First-principles data

Within PET-OMat-S (machine-learned potential), Nb6FeRu (space group Pm-3) is found to have a polycrystalline shear modulus in the Voigt-Reuss-Hill approximation of 71.96 GPa, an isotropic Young's modulus in the Voigt–Reuss–Hill (VRH) scheme of 192.4 GPa, a second-order elastic constant C11 of 349.4 GPa, a second-order elastic constant C12 of 119.8 GPa, a second-order elastic constant C44 of 52.14 GPa and a νH of 0.337. Within DFT (r2SCAN), Zn2PbSe4 (space group I-4, No. 82) is found to have a V/N of 26.4 Å³ per atom. ordered In0.5Al0.5S0.25Te0.75 (space group P3m1, No. 156) was studied in r2SCAN+D3(BJ), where its directionally averaged hole effective mass (harmonic mean) equals 0.298 m_0. V3Co7 (space group C2/m) was studied in SCAN+rVV10, where its electronic DOS in a window of about ±0.2 eV centered on the Fermi energy equals 0.827 states/eV per atom. Within HSE06+D3, 3R-WS2 (space group R3m) (+3% shear strain between [1-100] and [11-20]) is found to have a theoretical band gap of 1.71 eV. Experiment gives unstrained WS2 (3R, R3m) an optical gap of 2.07 eV. Pb2CoVO6 (space group Fm-3m) (on the lattice of Pb2CoNbO6) was studied in DFT (PBEsol) (remark: doubtful: the cells may be in different spin or electronic states, so their differences needn't come from the stated change), where its net magnetic moment μ equals 0.25 Bohr magnetons per atom. HfCo2NiGe2 (space group P-4m2) (on the lattice of HfPd2NiGe2) was studied in DFT (PBEsol), where its average nearest-neighbour interatomic distance equals 2.571 Å and its average of the 9 shortest interatomic distances from the Co site equals 2.672 Å. PdPbBr6 (space group R-3m, No. 166) was studied in hybrid DFT (HSE06) (remark: doubtful: it includes the strain energy of another functional's geometry), where its formation energy equals -0.57 eV/atom. Within DFT (LDA), Fe2P2O7 (space group C2/m) (-0.5% uniaxial strain along [010]) is found to have a maximum site-projected spin moment of 3.588 Bohr magnetons, a strain energy Es of 0.080 meV/atom and a σ_uniaxial (tensile > 0) of -0.555 GPa. Hf2ZrPbO8 (space group P-42m, No. 111) was studied in TPSS, where its directionally averaged hole effective mass (harmonic mean) equals 1.692 m_0 and its optical transition energy (median) equals 7.389 eV. Ca3V2O7 (space group I4/mmm, No. 139) was studied in DFT (LDA) (remark: doubtful: it includes the strain energy of another functional's geometry), where its formation energy equals -3.20 eV/atom. Pt10CdIn (space group Cmmm, No. 65) (-0.8% (001) biaxial strain) was studied in DFT (r2SCAN), where its a-axis lattice constant equals 3.983 Å, its unit-cell parameter b equals 11.95 Å, its c lattice constant equals 7.974 Å, its ρ equals 19.06 g/cm³, its average nearest-neighbour interatomic distance equals 2.786 Å and its smallest first-neighbour distance of indium equals 2.800 Å. Within HSEsol, a free-standing 2D crystal of ordered AgBr0.5I0.5 (remark: doubtful) is found to have an IP of 6.86 eV. nitrogen (space group P63/mmc, No. 194) (-1% (0001) biaxial strain) was studied in rev-vdW-DF2, where its conduction-band effective mass equals 1.76 m_0. Within hybrid DFT (HSE06), VPd5Te (space group P4/mmm, No. 123) (uniaxial strain ∥ [001]: +1.5%) is found to have a maximum site-projected spin moment of 1.938 Bohr magnetons. Hf2Pt3Mn3 (space group Pmmm, No. 47) was studied in DFT (PBEsol), where its formation energy equals -0.57 eV/atom.